First-principles data

HSE06 hybrid DFT gives SnTaO3 (space group C2) a calculated Eg^dir of 0.10 eV.
strained cells' levels (r2SCAN, without spin-orbit coupling) gives ZnAlSbTe (space group R3m, No. 160) a deformation potential constant E1 for electrons of 4.4 eV.